Relaxed structures from a DFT study of Ir(EtCp)(chd) adsorbed on Ir(211) precovered with 5.5 H per nm²

They can include metastable forms and reference structures, such as a clean host or a free molecule. Learned potentials proposed many of the starting structures, and made any amorphous part.

A slab (C13H27Ir121), relaxed in rev-vdW-DF2 with the first 60 atoms held:
161
Lattice="13.643 0 0 -2.7286 13.3674 0 0 0 27.5" pbc="T T F"
Ir 6.822 0 6
Ir -0.273 1.337 6
Ir 6.276 2.674 6
Ir -0.819 4.01 6
Ir 5.73 5.347 6
Ir -1.364 6.684 6
Ir 5.184 8.02 6
Ir -1.91 9.357 6
Ir 4.639 10.694 6
Ir -2.456 12.031 6
Ir 2.183 0.446 6.788
Ir 8.732 1.782 6.788
Ir 1.637 3.119 6.788
Ir 8.186 4.456 6.788
Ir 1.091 5.792 6.788
Ir 7.64 7.129 6.788
Ir 0.546 8.466 6.788
Ir 7.094 9.803 6.788
Ir 0 11.139 6.788
Ir 6.549 12.476 6.788
Ir 11.187 0.891 7.575
Ir 4.093 2.228 7.575
Ir 10.642 3.565 7.575
Ir 3.547 4.901 7.575
Ir 10.096 6.238 7.575
Ir 3.002 7.575 7.575
Ir 9.55 8.912 7.575
Ir 2.456 10.248 7.575
Ir 9.004 11.585 7.575
Ir 1.91 12.922 7.575
Ir 0 0 8.363
Ir 6.549 1.337 8.363
Ir -0.546 2.674 8.363
Ir 6.003 4.01 8.363
Ir -1.091 5.347 8.363
Ir 5.457 6.684 8.363
Ir -1.637 8.02 8.363
Ir 4.912 9.357 8.363
Ir -2.183 10.694 8.363
Ir 4.366 12.031 8.363
Ir 9.004 0.446 9.151
Ir 1.91 1.782 9.151
Ir 8.459 3.119 9.151
Ir 1.364 4.456 9.151
Ir 7.913 5.792 9.151
Ir 0.819 7.129 9.151
Ir 7.367 8.466 9.151
Ir 0.273 9.803 9.151
Ir 6.822 11.139 9.151
Ir -0.273 12.476 9.151
Ir 4.366 0.891 9.938
Ir 10.914 2.228 9.938
Ir 3.82 3.565 9.938
Ir 10.369 4.901 9.938
Ir 3.274 6.238 9.938
Ir 9.823 7.575 9.938
Ir 2.729 8.912 9.938
Ir 9.277 10.248 9.938
Ir 2.183 11.585 9.938
Ir 8.732 12.922 9.938
Ir 13.339 1.332 10.714
Ir 6.245 2.667 10.713
Ir 12.795 4.009 10.711
Ir 5.703 5.344 10.705
Ir 12.25 6.685 10.719
Ir 5.166 8.009 10.695
Ir 11.704 9.354 10.724
Ir 4.612 10.681 10.724
Ir 11.167 12.024 10.715
Ir 4.063 13.361 10.713
Ir 2.14 0.439 11.476
Ir 8.694 1.778 11.469
Ir 1.599 3.116 11.459
Ir 8.158 4.458 11.454
Ir 1.052 5.797 11.473
Ir 7.613 7.122 11.465
Ir 0.514 8.467 11.466
Ir 7.063 9.797 11.484
Ir -0.037 11.135 11.477
Ir 6.511 12.455 11.478
Ir 11.196 0.898 12.272
Ir 4.089 2.234 12.278
Ir 10.648 3.579 12.267
Ir 3.554 4.905 12.257
Ir 10.104 6.26 12.293
Ir 3.01 7.583 12.275
Ir 9.549 8.914 12.304
Ir 2.457 10.242 12.255
Ir 9.009 11.582 12.284
Ir 1.913 12.921 12.282
Ir 0.031 0.006 13.148
Ir 6.569 1.339 13.124
Ir -0.544 2.682 13.112
Ir 6.011 4.017 13.119
Ir -1.062 5.362 13.14
Ir 5.449 6.674 13.078
Ir -1.625 8.036 13.121
Ir 4.917 9.342 13.151
Ir -2.158 10.682 13.154
Ir 4.364 12.026 13.156
Ir 8.976 0.469 13.783
Ir 1.878 1.803 13.782
Ir 8.425 3.129 13.772
Ir 1.347 4.455 13.779
Ir 7.88 5.765 13.764
Ir 0.811 7.151 13.79
Ir 7.32 8.423 13.799
Ir 0.309 9.813 13.806
Ir 6.773 11.187 13.804
Ir -0.273 12.477 13.794
Ir 4.268 0.906 14.531
Ir 10.799 2.229 14.546
Ir 3.72 3.579 14.549
Ir 3.192 6.218 14.55
Ir 8.629 12.951 14.534
Ir 10.279 4.876 14.577
Ir 9.667 7.557 14.621
Ir 2.71 8.906 14.561
Ir 9.119 10.272 14.604
Ir 2.139 11.583 14.595
H 6.034 1.189 14.795
H 12.041 5.245 14.803
H 10.895 10.626 14.81
H 10.395 13.154 14.823
Ir 4.716 10.549 15.494
H 3.939 4.995 15.64
H 3.39 7.585 15.638
H 11.437 0.988 15.666
H 4.308 2.329 15.665
H 10.833 3.59 15.714
H 10.32 6.256 15.685
C 7.027 8.271 15.889
H 6.338 7.446 16.11
C 8.468 8.068 16.355
H -1.807 9.118 16.379
C 6.588 9.639 16.379
C 7.914 10.38 16.445
H 4.479 13.231 16.483
C 2.478 12.277 16.579
C 8.986 9.434 16.659
C 3.955 12.299 16.713
H 2.07 13.306 16.676
H 1.995 9.294 16.901
H 7.96 11.37 16.91
H 8.64 7.283 17.105
H 11.238 7.819 17.434
C 11.411 8.904 17.372
H 6.264 9.523 17.432
H 0.715 11.276 17.364
C 3.943 10.035 17.503
C 4.616 11.308 17.493
C 10.128 9.699 17.609
H 10.346 10.78 17.592
C 1.791 11.356 17.584
C 2.438 9.973 17.66
H 4.475 9.181 17.934
H 5.592 11.494 17.945
H -1.477 9.165 18.13
H 2.212 9.505 18.636
H 9.749 9.476 18.627
H 1.882 11.841 18.577

A slab (C13H27Ir121), relaxed in rev-vdW-DF2 with the first 60 atoms held:
161
Lattice="13.643 0 0 -2.7286 13.3674 0 0 0 27.5" pbc="T T F"
Ir 6.822 0 6
Ir -0.273 1.337 6
Ir 6.276 2.674 6
Ir -0.819 4.01 6
Ir 5.73 5.347 6
Ir -1.364 6.684 6
Ir 5.184 8.02 6
Ir -1.91 9.357 6
Ir 4.639 10.694 6
Ir -2.456 12.031 6
Ir 2.183 0.446 6.788
Ir 8.732 1.782 6.788
Ir 1.637 3.119 6.788
Ir 8.186 4.456 6.788
Ir 1.091 5.792 6.788
Ir 7.64 7.129 6.788
Ir 0.546 8.466 6.788
Ir 7.094 9.803 6.788
Ir 0 11.139 6.788
Ir 6.549 12.476 6.788
Ir 11.187 0.891 7.575
Ir 4.093 2.228 7.575
Ir 10.642 3.565 7.575
Ir 3.547 4.901 7.575
Ir 10.096 6.238 7.575
Ir 3.002 7.575 7.575
Ir 9.55 8.912 7.575
Ir 2.456 10.248 7.575
Ir 9.004 11.585 7.575
Ir 1.91 12.922 7.575
Ir 0 0 8.363
Ir 6.549 1.337 8.363
Ir -0.546 2.674 8.363
Ir 6.003 4.01 8.363
Ir -1.091 5.347 8.363
Ir 5.457 6.684 8.363
Ir -1.637 8.02 8.363
Ir 4.912 9.357 8.363
Ir -2.183 10.694 8.363
Ir 4.366 12.031 8.363
Ir 9.004 0.446 9.151
Ir 1.91 1.782 9.151
Ir 8.459 3.119 9.151
Ir 1.364 4.456 9.151
Ir 7.913 5.792 9.151
Ir 0.819 7.129 9.151
Ir 7.367 8.466 9.151
Ir 0.273 9.803 9.151
Ir 6.822 11.139 9.151
Ir -0.273 12.476 9.151
Ir 4.366 0.891 9.938
Ir 10.914 2.228 9.938
Ir 3.82 3.565 9.938
Ir 10.369 4.901 9.938
Ir 3.274 6.238 9.938
Ir 9.823 7.575 9.938
Ir 2.729 8.912 9.938
Ir 9.277 10.248 9.938
Ir 2.183 11.585 9.938
Ir 8.732 12.922 9.938
Ir 13.338 1.331 10.716
Ir 6.244 2.666 10.713
Ir 12.794 4.013 10.713
Ir 5.704 5.342 10.704
Ir 12.25 6.684 10.716
Ir 5.166 8.01 10.695
Ir 11.706 9.354 10.725
Ir 4.612 10.681 10.724
Ir 11.167 12.024 10.716
Ir 4.062 13.36 10.714
Ir 2.138 0.438 11.475
Ir 8.695 1.775 11.469
Ir 1.591 3.115 11.47
Ir 8.158 4.455 11.453
Ir 1.059 5.798 11.461
Ir 7.612 7.123 11.46
Ir 0.515 8.467 11.467
Ir 7.063 9.797 11.484
Ir -0.037 11.135 11.477
Ir 6.512 12.456 11.482
Ir 11.192 0.899 12.274
Ir 4.087 2.235 12.279
Ir 10.646 3.58 12.271
Ir 3.554 4.905 12.257
Ir 10.105 6.262 12.285
Ir 3.009 7.584 12.274
Ir 9.549 8.915 12.303
Ir 2.458 10.241 12.257
Ir 9.011 11.581 12.283
Ir 1.913 12.92 12.281
Ir 0.03 0 13.147
Ir 6.574 1.339 13.127
Ir -0.521 2.696 13.136
Ir 6.007 4.018 13.114
Ir -1.089 5.365 13.117
Ir 5.454 6.671 13.08
Ir -1.624 8.03 13.125
Ir 4.916 9.339 13.149
Ir -2.158 10.683 13.155
Ir 4.361 12.021 13.152
Ir 8.978 0.469 13.787
Ir 1.896 1.794 13.783
Ir 8.425 3.129 13.773
Ir 1.341 4.48 13.778
Ir 7.879 5.763 13.759
Ir 0.797 7.136 13.788
Ir 7.325 8.42 13.796
Ir 0.307 9.811 13.805
Ir 6.772 11.184 13.806
Ir -0.27 12.478 13.796
Ir 4.276 0.904 14.533
Ir 3.718 3.582 14.548
Ir 10.263 4.893 14.548
Ir 3.191 6.222 14.549
Ir 8.622 12.939 14.534
Ir 10.81 2.242 14.574
Ir 9.684 7.547 14.612
Ir 2.706 8.901 14.559
Ir 9.121 10.268 14.604
Ir 2.141 11.582 14.596
H 6.047 1.191 14.795
H 12.573 2.568 14.805
H 10.893 10.633 14.812
H 10.375 13.188 14.83
Ir 4.718 10.535 15.493
H 3.937 4.996 15.64
H 10.514 6.28 15.618
H 3.377 7.585 15.646
H 11.284 0.937 15.71
H 4.323 2.335 15.659
H 10.832 3.643 15.706
C 7.038 8.253 15.887
H 6.351 7.425 16.104
C 8.481 8.05 16.348
H -1.787 9.147 16.384
C 6.595 9.618 16.378
C 7.92 10.361 16.447
H 4.494 13.218 16.482
C 2.49 12.271 16.58
C 8.995 9.416 16.657
C 3.967 12.287 16.713
H 2.087 13.302 16.678
H 1.997 9.29 16.901
H 7.964 11.348 16.917
H 8.66 7.259 17.09
H 11.269 7.824 17.413
C 11.428 8.912 17.37
H 6.266 9.501 17.43
H 0.724 11.276 17.366
C 3.948 10.023 17.503
C 4.625 11.295 17.493
C 10.133 9.685 17.611
H 10.335 10.769 17.608
C 1.8 11.352 17.585
C 2.442 9.967 17.66
H 4.476 9.168 17.934
H 5.602 11.477 17.943
H -1.469 9.17 18.138
H 9.754 9.445 18.625
H 2.214 9.499 18.635
H 1.893 11.836 18.578

A slab (C13H27Ir121), relaxed in rev-vdW-DF2 with the first 60 atoms held:
161
Lattice="13.643 0 0 -2.7286 13.3674 0 0 0 27.5" pbc="T T F"
Ir 6.822 0 6
Ir -0.273 1.337 6
Ir 6.276 2.674 6
Ir -0.819 4.01 6
Ir 5.73 5.347 6
Ir -1.364 6.684 6
Ir 5.184 8.02 6
Ir -1.91 9.357 6
Ir 4.639 10.694 6
Ir -2.456 12.031 6
Ir 2.183 0.446 6.788
Ir 8.732 1.782 6.788
Ir 1.637 3.119 6.788
Ir 8.186 4.456 6.788
Ir 1.091 5.792 6.788
Ir 7.64 7.129 6.788
Ir 0.546 8.466 6.788
Ir 7.094 9.803 6.788
Ir 0 11.139 6.788
Ir 6.549 12.476 6.788
Ir 11.187 0.891 7.575
Ir 4.093 2.228 7.575
Ir 10.642 3.565 7.575
Ir 3.547 4.901 7.575
Ir 10.096 6.238 7.575
Ir 3.002 7.575 7.575
Ir 9.55 8.912 7.575
Ir 2.456 10.248 7.575
Ir 9.004 11.585 7.575
Ir 1.91 12.922 7.575
Ir 0 0 8.363
Ir 6.549 1.337 8.363
Ir -0.546 2.674 8.363
Ir 6.003 4.01 8.363
Ir -1.091 5.347 8.363
Ir 5.457 6.684 8.363
Ir -1.637 8.02 8.363
Ir 4.912 9.357 8.363
Ir -2.183 10.694 8.363
Ir 4.366 12.031 8.363
Ir 9.004 0.446 9.151
Ir 1.91 1.782 9.151
Ir 8.459 3.119 9.151
Ir 1.364 4.456 9.151
Ir 7.913 5.792 9.151
Ir 0.819 7.129 9.151
Ir 7.367 8.466 9.151
Ir 0.273 9.803 9.151
Ir 6.822 11.139 9.151
Ir -0.273 12.476 9.151
Ir 4.366 0.891 9.938
Ir 10.914 2.228 9.938
Ir 3.82 3.565 9.938
Ir 10.369 4.901 9.938
Ir 3.274 6.238 9.938
Ir 9.823 7.575 9.938
Ir 2.729 8.912 9.938
Ir 9.277 10.248 9.938
Ir 2.183 11.585 9.938
Ir 8.732 12.922 9.938
Ir 13.339 1.335 10.709
Ir 6.246 2.664 10.713
Ir 12.796 4.012 10.71
Ir 5.704 5.342 10.704
Ir 12.25 6.682 10.718
Ir 5.166 8.01 10.694
Ir 11.705 9.352 10.723
Ir 4.613 10.679 10.725
Ir 11.165 12.022 10.717
Ir 4.063 13.358 10.716
Ir 2.141 0.438 11.475
Ir 8.695 1.772 11.466
Ir 1.599 3.115 11.459
Ir 8.157 4.454 11.45
Ir 1.059 5.796 11.462
Ir 7.612 7.123 11.461
Ir 0.516 8.466 11.467
Ir 7.067 9.8 11.488
Ir -0.036 11.134 11.477
Ir 6.515 12.453 11.483
Ir 11.197 0.902 12.263
Ir 4.09 2.233 12.278
Ir 10.649 3.578 12.267
Ir 3.555 4.903 12.256
Ir 10.104 6.263 12.289
Ir 3.008 7.58 12.272
Ir 9.546 8.922 12.313
Ir 2.459 10.24 12.258
Ir 9.008 11.578 12.304
Ir 1.914 12.918 12.283
Ir 0.036 0.014 13.126
Ir 6.574 1.336 13.126
Ir -0.543 2.692 13.111
Ir 6.01 4.011 13.117
Ir -1.088 5.357 13.116
Ir 5.447 6.666 13.073
Ir -1.626 8.03 13.122
Ir -2.154 10.682 13.143
Ir 4.919 9.337 13.151
Ir 4.367 12.02 13.164
Ir 8.984 0.465 13.783
Ir 1.88 1.805 13.78
Ir 8.427 3.123 13.771
Ir 1.325 4.463 13.774
Ir 7.881 5.753 13.755
Ir 0.792 7.133 13.785
Ir 7.317 8.409 13.789
Ir 0.308 9.81 13.806
Ir 6.769 11.18 13.809
Ir -0.269 12.476 13.797
Ir 4.268 0.906 14.53
Ir 10.81 2.244 14.546
Ir 3.711 3.58 14.546
Ir 10.277 4.877 14.543
Ir 3.18 6.214 14.546
Ir 9.676 7.537 14.614
Ir 2.7 8.892 14.555
Ir 2.143 11.582 14.597
Ir 8.646 12.989 14.565
Ir 9.119 10.259 14.696
H 6.039 1.191 14.794
H 10.934 10.45 14.787
H 10.414 13.35 14.787
Ir 4.708 10.49 15.501
H 11.042 3.666 15.624
H 3.921 4.992 15.642
H 10.524 6.275 15.601
H 3.364 7.575 15.645
H 9.444 11.758 15.57
H 11.408 0.999 15.709
H 4.309 2.332 15.66
C 6.99 8.14 15.859
H 6.304 7.304 16.04
C 8.428 7.929 16.338
C 6.532 9.489 16.382
H -1.845 9.076 16.483
C 7.848 10.223 16.502
H 4.553 13.173 16.49
C 2.523 12.279 16.574
C 8.931 9.284 16.699
C 4 12.256 16.717
H 2.148 13.321 16.665
H 1.941 9.316 16.903
H 7.871 11.196 16.999
H 8.597 7.116 17.059
H 6.185 9.339 17.423
H 0.725 11.342 17.358
H 11.227 7.703 17.453
C 11.358 8.795 17.452
C 3.909 9.997 17.507
C 4.625 11.247 17.503
C 1.802 11.386 17.581
C 10.039 9.527 17.696
C 2.403 9.983 17.661
H 10.22 10.614 17.753
H 4.409 9.125 17.939
H 5.604 11.398 17.96
H -1.56 9.046 18.242
H 2.161 9.525 18.638
H 1.907 11.87 18.572
H 9.64 9.229 18.686

A slab (C13H27Ir121), relaxed in rev-vdW-DF2 with the first 60 atoms held:
161
Lattice="13.643 0 0 -2.7286 13.3674 0 0 0 27.5" pbc="T T F"
Ir 6.822 0 6
Ir -0.273 1.337 6
Ir 6.276 2.674 6
Ir -0.819 4.01 6
Ir 5.73 5.347 6
Ir -1.364 6.684 6
Ir 5.184 8.02 6
Ir -1.91 9.357 6
Ir 4.639 10.694 6
Ir -2.456 12.031 6
Ir 2.183 0.446 6.788
Ir 8.732 1.782 6.788
Ir 1.637 3.119 6.788
Ir 8.186 4.456 6.788
Ir 1.091 5.792 6.788
Ir 7.64 7.129 6.788
Ir 0.546 8.466 6.788
Ir 7.094 9.803 6.788
Ir 0 11.139 6.788
Ir 6.549 12.476 6.788
Ir 11.187 0.891 7.575
Ir 4.093 2.228 7.575
Ir 10.642 3.565 7.575
Ir 3.547 4.901 7.575
Ir 10.096 6.238 7.575
Ir 3.002 7.575 7.575
Ir 9.55 8.912 7.575
Ir 2.456 10.248 7.575
Ir 9.004 11.585 7.575
Ir 1.91 12.922 7.575
Ir 0 0 8.363
Ir 6.549 1.337 8.363
Ir -0.546 2.674 8.363
Ir 6.003 4.01 8.363
Ir -1.091 5.347 8.363
Ir 5.457 6.684 8.363
Ir -1.637 8.02 8.363
Ir 4.912 9.357 8.363
Ir -2.183 10.694 8.363
Ir 4.366 12.031 8.363
Ir 9.004 0.446 9.151
Ir 1.91 1.782 9.151
Ir 8.459 3.119 9.151
Ir 1.364 4.456 9.151
Ir 7.913 5.792 9.151
Ir 0.819 7.129 9.151
Ir 7.367 8.466 9.151
Ir 0.273 9.803 9.151
Ir 6.822 11.139 9.151
Ir -0.273 12.476 9.151
Ir 4.366 0.891 9.938
Ir 10.914 2.228 9.938
Ir 3.82 3.565 9.938
Ir 10.369 4.901 9.938
Ir 3.274 6.238 9.938
Ir 9.823 7.575 9.938
Ir 2.729 8.912 9.938
Ir 9.277 10.248 9.938
Ir 2.183 11.585 9.938
Ir 8.732 12.922 9.938
Ir 13.34 1.335 10.708
Ir 6.247 2.665 10.712
Ir 12.796 4.012 10.708
Ir 5.703 5.342 10.703
Ir 12.247 6.684 10.722
Ir 5.165 8.009 10.695
Ir 11.703 9.36 10.725
Ir 4.613 10.678 10.725
Ir 11.168 12.023 10.713
Ir 4.064 13.359 10.715
Ir 2.143 0.439 11.475
Ir 8.695 1.772 11.466
Ir 1.6 3.116 11.459
Ir 8.157 4.455 11.453
Ir 1.057 5.798 11.461
Ir 7.612 7.12 11.461
Ir 0.505 8.466 11.479
Ir 7.067 9.794 11.489
Ir -0.027 11.137 11.466
Ir 6.515 12.452 11.48
Ir 11.197 0.9 12.267
Ir 4.091 2.233 12.28
Ir 10.651 3.578 12.265
Ir 3.555 4.903 12.255
Ir 10.098 6.26 12.29
Ir 3.006 7.581 12.274
Ir 9.544 8.929 12.318
Ir 2.459 10.241 12.258
Ir 9.012 11.581 12.297
Ir 1.914 12.92 12.28
Ir 0.038 0.016 13.124
Ir 6.577 1.334 13.127
Ir -0.544 2.697 13.109
Ir 6.006 4.007 13.114
Ir -1.089 5.355 13.116
Ir 5.447 6.664 13.076
Ir 4.915 9.338 13.149
Ir -2.173 10.7 13.118
Ir -1.613 8.048 13.158
Ir 4.373 12.021 13.163
Ir 8.991 0.463 13.784
Ir 1.879 1.807 13.778
Ir 8.425 3.122 13.771
Ir 1.327 4.465 13.776
Ir 7.878 5.752 13.759
Ir 0.806 7.126 13.788
Ir 7.317 8.404 13.795
Ir 0.304 9.835 13.807
Ir 6.772 11.18 13.805
Ir -0.282 12.467 13.793
Ir 4.265 0.903 14.529
Ir 10.812 2.24 14.546
Ir 3.71 3.58 14.548
Ir 10.271 4.861 14.545
Ir 3.187 6.215 14.548
Ir 9.675 7.546 14.635
Ir 2.697 8.897 14.557
Ir 2.142 11.587 14.593
Ir 8.661 12.975 14.563
Ir 9.122 10.258 14.654
H 13.158 0.026 14.78
H 6.035 1.193 14.793
H 11.467 8.008 14.785
Ir 4.699 10.518 15.491
H 9.599 11.716 15.485
H 11.041 3.661 15.631
H 3.928 4.991 15.644
H 3.369 7.582 15.642
H 11.408 0.996 15.703
H 4.302 2.33 15.661
H 10.396 6.245 15.655
C 6.991 8.184 15.872
H 6.306 7.351 16.069
C 8.426 7.989 16.359
C 6.534 9.545 16.365
H -1.809 9.512 16.508
C 7.849 10.284 16.468
H 4.533 13.204 16.479
C 2.507 12.3 16.567
C 8.928 9.35 16.693
C 3.985 12.286 16.708
H 2.127 13.341 16.653
H 1.938 9.338 16.896
H 7.874 11.269 16.94
H 8.601 7.187 17.09
H 11.399 7.98 17.301
C 11.411 9.072 17.425
H 6.199 9.415 17.414
H 0.715 11.359 17.361
C 3.906 10.024 17.499
C 4.615 11.278 17.493
C 1.793 11.406 17.578
C 10.017 9.633 17.701
C 2.399 10.005 17.655
H 10.084 10.727 17.824
H 4.41 9.155 17.93
H 5.594 11.435 17.949
H -1.559 9.311 18.263
H 2.157 9.545 18.632
H 1.902 11.891 18.569
H 9.652 9.234 18.669

A slab (C13H27Ir121), relaxed in rev-vdW-DF2 with the first 60 atoms held:
161
Lattice="13.643 0 0 -2.7286 13.3674 0 0 0 27.5" pbc="T T F"
Ir 6.822 0 6
Ir -0.273 1.337 6
Ir 6.276 2.674 6
Ir -0.819 4.01 6
Ir 5.73 5.347 6
Ir -1.364 6.684 6
Ir 5.184 8.02 6
Ir -1.91 9.357 6
Ir 4.639 10.694 6
Ir -2.456 12.031 6
Ir 2.183 0.446 6.788
Ir 8.732 1.782 6.788
Ir 1.637 3.119 6.788
Ir 8.186 4.456 6.788
Ir 1.091 5.792 6.788
Ir 7.64 7.129 6.788
Ir 0.546 8.466 6.788
Ir 7.094 9.803 6.788
Ir 0 11.139 6.788
Ir 6.549 12.476 6.788
Ir 11.187 0.891 7.575
Ir 4.093 2.228 7.575
Ir 10.642 3.565 7.575
Ir 3.547 4.901 7.575
Ir 10.096 6.238 7.575
Ir 3.002 7.575 7.575
Ir 9.55 8.912 7.575
Ir 2.456 10.248 7.575
Ir 9.004 11.585 7.575
Ir 1.91 12.922 7.575
Ir 0 0 8.363
Ir 6.549 1.337 8.363
Ir -0.546 2.674 8.363
Ir 6.003 4.01 8.363
Ir -1.091 5.347 8.363
Ir 5.457 6.684 8.363
Ir -1.637 8.02 8.363
Ir 4.912 9.357 8.363
Ir -2.183 10.694 8.363
Ir 4.366 12.031 8.363
Ir 9.004 0.446 9.151
Ir 1.91 1.782 9.151
Ir 8.459 3.119 9.151
Ir 1.364 4.456 9.151
Ir 7.913 5.792 9.151
Ir 0.819 7.129 9.151
Ir 7.367 8.466 9.151
Ir 0.273 9.803 9.151
Ir 6.822 11.139 9.151
Ir -0.273 12.476 9.151
Ir 4.366 0.891 9.938
Ir 10.914 2.228 9.938
Ir 3.82 3.565 9.938
Ir 10.369 4.901 9.938
Ir 3.274 6.238 9.938
Ir 9.823 7.575 9.938
Ir 2.729 8.912 9.938
Ir 9.277 10.248 9.938
Ir 2.183 11.585 9.938
Ir 8.732 12.922 9.938
Ir 13.345 1.333 10.713
Ir 6.248 2.668 10.714
Ir 12.797 4.005 10.716
Ir 5.703 5.342 10.715
Ir 12.252 6.678 10.714
Ir 5.157 8.015 10.715
Ir 11.708 9.351 10.712
Ir 4.611 10.69 10.714
Ir 11.163 12.029 10.711
Ir 4.067 13.363 10.715
Ir 2.151 0.432 11.486
Ir 8.697 1.776 11.463
Ir 1.605 3.112 11.461
Ir 8.154 4.449 11.463
Ir 1.061 5.786 11.46
Ir 7.609 7.122 11.462
Ir 0.514 8.462 11.465
Ir 7.062 9.796 11.462
Ir -0.036 11.142 11.484
Ir 6.514 12.47 11.463
Ir 11.196 0.894 12.277
Ir 4.102 2.228 12.271
Ir 10.654 3.566 12.277
Ir 3.558 4.903 12.275
Ir 10.108 6.241 12.278
Ir 3.012 7.576 12.274
Ir 9.56 8.911 12.276
Ir 2.465 10.251 12.271
Ir 9.013 11.587 12.276
Ir 1.901 12.918 12.28
Ir 13.636 0.01 13.093
Ir 6.552 1.337 13.119
Ir -0.538 2.678 13.124
Ir 6.009 4.011 13.118
Ir -1.085 5.35 13.122
Ir 5.462 6.684 13.121
Ir -1.63 8.02 13.121
Ir 4.918 9.358 13.118
Ir 11.452 10.686 13.077
Ir 4.372 12.034 13.117
Ir 8.968 0.441 13.778
Ir 1.884 1.787 13.78
Ir 8.425 3.112 13.779
Ir 1.332 4.449 13.779
Ir 7.878 5.785 13.779
Ir 0.788 7.121 13.781
Ir 7.33 8.456 13.777
Ir 0.257 9.789 13.778
Ir 6.785 11.134 13.779
Ir -0.319 12.462 13.883
Ir 9.169 10.225 14.548
Ir 4.294 0.892 14.552
Ir 10.814 2.209 14.554
Ir 3.725 3.55 14.552
Ir 10.268 4.881 14.553
Ir 3.179 6.218 14.552
Ir 9.719 7.552 14.554
Ir 2.642 8.888 14.553
Ir 2.124 11.56 14.55
Ir 8.632 12.903 14.553
H 11.566 0.965 15.625
H 4.522 2.323 15.611
H 11.016 3.642 15.626
H 3.931 4.981 15.623
H 10.461 6.314 15.629
H 3.4 7.654 15.619
H 9.863 8.975 15.647
H 2.899 10.328 15.607
H 9.387 11.657 15.611
H 2.386 13.02 15.574
H -2.027 12.704 15.791
H -1.745 10.017 15.945
C -1.089 12.194 16.066
C -1.105 10.757 16.42
H -0.874 7.888 16.543
H 2.748 0.493 17.15
C -0.191 12.796 17.069
H 1.309 8.905 17.205
C -0.07 10.485 17.361
C -0.619 8.017 17.607
H 8.469 12.092 17.667
C 0.401 9.136 17.802
C 0.484 11.756 17.76
H -0.214 7.06 17.963
H 12.24 0.74 18.118
H -1.552 8.225 18.156
Ir -1.73 11.777 18.247
H 9.682 10.033 18.284
H 1.289 11.888 18.481
C 8.913 12.083 18.674
C 9.958 10.983 18.752
H 0.734 9.193 18.852
C 12.261 0.085 19.004
H 8.092 11.839 19.372
C -2.673 13.302 19.464
H 0.607 0.87 19.598
H 11.682 0.609 19.786
C 10.847 10.919 19.872
H 11.202 9.989 20.319
C -2.253 12.195 20.27
H -1.471 12.265 21.027
